Computed values

Compound; System; Functional; Remark; Length of the new arsenic–oxygen bond in the reaction product [angstrom]
OH-functionalized amorphous SiO2 (4.1 groups/nm²); "reaction O-H* + O-As(NMe2)2* → (O)2As(NMe2)* + HNMe2 (later ligand exchange; following O-H* + As(NMe2)3 → O-As(NMe2)2* + HNMe2; the grafted As is bonded to one O of the surface), slab area 1.45 nm² per cell"; r²SCAN+rVV10; one patch of a glass that a learned potential made; 1.88